Q: What does DFT-r2SCAN give for TlRbI3Br [I4mm, tetragonal]?
A: The average volume per atom is 45.6 Å^3/atom.

Q: What does DFT-PBEsol give for GaPtTh [P-62m, hexagonal]?
A: The average volume per atom is 20.7 Å^3/atom.

Q: What does r2SCAN+rVV10 give for Hg2Zn3C4N4Cl2 [C222, orthorhombic]?
A: The average volume per atom is 28.9 Å^3/atom.

Task: estimate the r2SCAN+rVV10 result for CrAgKO4 [Cmcm, orthorhombic].
Answer: average volume per atom 14.9 Å^3/atom

Q: What does DFT-PBE give for GaIrCa [Pnma, orthorhombic]?
A: The average volume per atom is 19.7 Å^3/atom.

Q: What does DFT-r2SCAN give for SrInGa [P63/mmc]?
A: The average volume per atom is 29.2 Å^3/atom.

Task: estimate the DFT-r2SCAN result for Bi2CaLi4 [R-3m, rhombohedral].
Answer: average volume per atom 23.2 Å^3/atom

Q: What does DFT-r2SCAN give for La3PH4S [I4mm]?
A: The average volume per atom is 17.6 Å^3/atom.